{"formula": "Bi3 S1 Se2 (11-20)", "sg": "P-3m1", "case": "slab thickness = 4.5 Å", "xc": "DFT (PBEsol)", "remark": "doubtful", "density of states within about 0.2 eV of the Fermi energy [states/eV per atom]": 0.189}
{"formula": "Bi1 Na3 O4 (100)", "sg": "I-42m", "case": "slab thickness = 10.5 Å", "xc": "DFT (PBE)", "E_vac − E_VBM [eV]": 5.86}
{"formula": "Be1 Se2 Zn1 (11-20)", "sg": "P3m1", "case": "slab thickness = 7.7 Å", "xc": "DFT (PBE)", "electron affinity (EA) [eV]": 3.27}
{"formula": "NiAl3", "sg": "Cmmm", "case": "Si substituting for Al (next to 10 Al and 2 Ni), 1 in 24", "xc": "MACE-MPA-0 (machine-learned potential)", "substitutional energy [eV]": 0.18}
{"formula": "ordered Mg0.25Zn0.75O", "sg": "Amm2", "case": "F_O center (next to 1 Mg and 3 Zn), 1-in-16 replacement", "xc": "DFT-LDA", "a-axis lattice constant [angstrom]": 3.244, "lattice parameter b [angstrom]": 7.760, "lattice constant c [angstrom]": 7.746, "average distance from the impurity site to the 4 nearest atoms [angstrom]": 2.148, "change in average atomic volume [%]": 1.923}
{"formula": "C1 W1 Zr1", "sg": "P3m1", "xc": "DFT (PBE)", "density of states within about 0.4 eV of the Fermi energy [states/eV per atom]": 0.559}
{"formula": "C5 Mo2 Ta3", "sg": "Immm", "xc": "DFT (PBEsol)", "volume [Å³/atom]": 10.7}
{"formula": "ordered In0.5Ga0.5N (010)", "sg": "Pmc21", "case": "slab thickness = 5.9 Å", "xc": "DFT-LDA", "remark": "doubtful: it includes the strain energy of another functional's geometry", "γ_surf [J/m2]": 1.52}